compound; symmetry; functional; remark; result
CdCuGeO4; Pmc21, no. 26; MACE-MPA-0 (machine-learned potential); -; "shear modulus (Hill average) 37.61 GPa; Young's modulus (Hill average) 100.8 GPa; highest zone-centre vibration of the computed cell 583.3 cm⁻¹; Poisson's ratio (Hill average) 0.341; longitudinal speed of sound in a polycrystal 4.921 km/s; transverse speed of sound in a polycrystal 2.419 km/s"
ordered In0.75Ga0.25Sb; Cm, no. 8; DFT (PBE); doubtful; "shear modulus (Hill average) 17.46 GPa; Young's modulus (Hill average) 45.47 GPa; Poisson's ratio (Hill average) 0.302; Vickers hardness (empirical estimate) 2.636 GPa; longitudinal speed of sound in a polycrystal 3.387 km/s; transverse speed of sound in a polycrystal 1.804 km/s"
ZnGe2O5; Cmcm; SevenNet-l3i5 (machine-learned potential); -; "shear modulus (Hill average) 60.69 GPa; Young's modulus (Hill average) 162.3 GPa; highest zone-centre vibration of the computed cell 802.5 cm⁻¹; Poisson's ratio (Hill average) 0.337; longitudinal speed of sound in a polycrystal 6.770 km/s; transverse speed of sound in a polycrystal 3.356 km/s"
ordered Ga0.5Al0.5As0.5Sb0.5; P3m1, no. 156; MACE-MPA-0 (machine-learned potential); -; "shear modulus (Hill average) 26.96 GPa; Young's modulus (Hill average) 69.69 GPa; elastic constant C11 90.55 GPa; elastic constant C12 39.77 GPa; elastic constant C13 31.67 GPa; elastic constant C33 118.1 GPa"